Computed values

Within r²SCAN, Ba2AgB2O6 [#12] is found to have an average phonon wavenumber of 429 cm-1, a Debye characteristic temperature from the first moment of the phonon spectrum of 823 K, a largest phonon DOS gap of 210 cm-1, a zero-point vibrational energy of 79.8 meV atom⁻¹ and a gravimetric heat capacity at constant volume (298 K) of 0.389 J/(g K).
Within r2SCAN+rVV10, PtSrSb [#187] is found to have a first moment of the normalized strontium partial phonon density of states of 102 cm-1, a first moment of the normalized platinum partial phonon density of states of 87 cm-1 and a first moment of the normalized antimony partial phonon density of states of 129 cm-1.
Within r²SCAN, NASICON-type TlTi2P3O12 is found to have a first moment of the normalized thallium partial phonon density of states of 45 cm-1, a first moment of the normalized titanium partial phonon density of states of 321 cm-1, a first moment of the normalized phosphorus partial phonon density of states of 639 cm-1 and a first moment of the normalized oxygen partial phonon density of states of 498 cm-1.
Within r²SCAN, Y4C7 [P21/c] is found to have a first moment of the normalized yttrium partial phonon density of states of 164 cm-1 and a first moment of the normalized carbon partial phonon density of states of 617 cm-1.
Y3BO3S3 [#2] was studied in r²SCAN, where its first moment of the normalized yttrium partial phonon density of states equals 157 cm-1, its first moment of the normalized boron partial phonon density of states equals 897 cm-1, its first moment of the normalized oxygen partial phonon density of states equals 483 cm-1 and its first moment of the normalized sulfur partial phonon density of states equals 241 cm-1.
Within r²SCAN, Mg30CuCaO32 [#123] is found to have a first moment of the normalized calcium partial phonon density of states of 314 cm-1, a first moment of the normalized copper partial phonon density of states of 208 cm-1, a first moment of the normalized magnesium partial phonon density of states of 346 cm-1 and a first moment of the normalized oxygen partial phonon density of states of 442 cm-1.
SnCa2I6 [#162] was studied in r2SCAN+rVV10, where its first moment of the normalized calcium partial phonon density of states equals 163 cm-1, its first moment of the normalized tin partial phonon density of states equals 83 cm-1 and its first moment of the normalized iodine partial phonon density of states equals 71 cm-1.
Within r2SCAN+rVV10, GaMnSe3 [#36] is found to have a first moment of the normalized manganese partial phonon density of states of 176 cm-1, a first moment of the normalized gallium partial phonon density of states of 173 cm-1 and a first moment of the normalized selenium partial phonon density of states of 139 cm-1.
C4H3KN2O4 [#15] was studied in r2SCAN+rVV10, where its first moment of the normalized potassium partial phonon density of states equals 123 cm-1, its first moment of the normalized carbon partial phonon density of states equals 868 cm-1, its first moment of the normalized oxygen partial phonon density of states equals 494 cm-1, its first moment of the normalized nitrogen partial phonon density of states equals 778 cm-1 and its first moment of the normalized hydrogen partial phonon density of states equals 1606 cm-1.
CoMgSr3O6 [#15] was studied in r2SCAN+U, where its first moment of the normalized strontium partial phonon density of states equals 154 cm-1, its first moment of the normalized magnesium partial phonon density of states equals 309 cm-1, its first moment of the normalized cobalt partial phonon density of states equals 343 cm-1 and its first moment of the normalized oxygen partial phonon density of states equals 394 cm-1.
Mn3Mg8O11 [#166] was studied in r2SCAN+U, where its first moment of the normalized magnesium partial phonon density of states equals 340 cm-1, its first moment of the normalized manganese partial phonon density of states equals 199 cm-1 and its first moment of the normalized oxygen partial phonon density of states equals 421 cm-1.
Within r²SCAN, TiSe [#62] is found to have a first moment of the normalized titanium partial phonon density of states of 215 cm-1 and a first moment of the normalized selenium partial phonon density of states of 172 cm-1.
Within r²SCAN, NaZnSiO3(OH) [P212121] is found to have a first moment of the normalized sodium partial phonon density of states of 160 cm-1, a first moment of the normalized zinc partial phonon density of states of 192 cm-1, a first moment of the normalized hydrogen partial phonon density of states of 1626 cm-1, a first moment of the normalized silicon partial phonon density of states of 583 cm-1 and a first moment of the normalized oxygen partial phonon density of states of 481 cm-1.
LiMn3H6Se8O24 [#148] was studied in r2SCAN+U, where its first moment of the normalized lithium partial phonon density of states equals 289 cm-1, its first moment of the normalized manganese partial phonon density of states equals 277 cm-1, its first moment of the normalized hydrogen partial phonon density of states equals 1621 cm-1, its first moment of the normalized selenium partial phonon density of states equals 242 cm-1 and its first moment of the normalized oxygen partial phonon density of states equals 436 cm-1.
Within r2SCAN+U, Fe2Ba3TeO9 [#186] is found to have a first moment of the normalized barium partial phonon density of states of 104 cm-1, a first moment of the normalized iron partial phonon density of states of 250 cm-1, a first moment of the normalized tellurium partial phonon density of states of 258 cm-1 and a first moment of the normalized oxygen partial phonon density of states of 391 cm-1.
ZnMgTe2 [#160] was studied in r2SCAN+rVV10, where its first moment of the normalized magnesium partial phonon density of states equals 241 cm-1, its first moment of the normalized zinc partial phonon density of states equals 129 cm-1 and its first moment of the normalized tellurium partial phonon density of states equals 104 cm-1.
Cd2UO5 [C2/c] was studied in r²SCAN, where its first moment of the normalized cadmium partial phonon density of states equals 119 cm-1, its first moment of the normalized uranium partial phonon density of states equals 157 cm-1 and its first moment of the normalized oxygen partial phonon density of states equals 369 cm-1.
InTe [#166] was studied in r2SCAN+rVV10, where its first moment of the normalized indium partial phonon density of states equals 113 cm-1 and its first moment of the normalized tellurium partial phonon density of states equals 100 cm-1.
Bi3Sr5F [#140] was studied in r2SCAN+rVV10, where its first moment of the normalized strontium partial phonon density of states equals 101 cm-1, its first moment of the normalized bismuth partial phonon density of states equals 68 cm-1 and its first moment of the normalized fluorine partial phonon density of states equals 234 cm-1.
Within r²SCAN, Ni8GeSi7 [#2] is found to have a first moment of the normalized nickel partial phonon density of states of 210 cm-1, a first moment of the normalized germanium partial phonon density of states of 192 cm-1 and a first moment of the normalized silicon partial phonon density of states of 309 cm-1.
InBiS3 [#62] was studied in r2SCAN+rVV10, where its first moment of the normalized bismuth partial phonon density of states equals 75 cm-1, its first moment of the normalized indium partial phonon density of states equals 117 cm-1 and its first moment of the normalized sulfur partial phonon density of states equals 229 cm-1.
Cu2Ba2P2Te2O13 [#15] was studied in r²SCAN, where its first moment of the normalized barium partial phonon density of states equals 92 cm-1, its first moment of the normalized copper partial phonon density of states equals 210 cm-1, its first moment of the normalized phosphorus partial phonon density of states equals 625 cm-1, its first moment of the normalized tellurium partial phonon density of states equals 178 cm-1 and its first moment of the normalized oxygen partial phonon density of states equals 461 cm-1.
Within r2SCAN+rVV10, MnSrGe [#129] is found to have an average phonon wavenumber of 140 cm-1, a Debye characteristic temperature from the first moment of the phonon spectrum of 268 K, a largest phonon DOS gap of 0 cm-1, a zero-point vibrational energy of 26.0 meV atom⁻¹ and a gravimetric heat capacity at constant volume (298 K) of 0.334 J/(g K).
CdBeGe2As4 [#82] was studied in r²SCAN, where its first moment of the normalized beryllium partial phonon density of states equals 426 cm-1, its first moment of the normalized cadmium partial phonon density of states equals 113 cm-1, its first moment of the normalized germanium partial phonon density of states equals 189 cm-1 and its first moment of the normalized arsenic partial phonon density of states equals 177 cm-1.